Computed values

We ran TPSSh on Tl2GeSe3 (P-1, no. 2) and found that its computed minimum vertical band gap is 1.931 eV. In the lab, Tl2GeSe3 (P-1) shows a band gap of 1.7 eV (triclinic). We ran GW (G0W0@PBEsol) on an ultrathin sheet of ScGeBiTe4 (both in-plane lattice constants changed by +3%) and found that its computed minimum vertical band gap is 1.204 eV.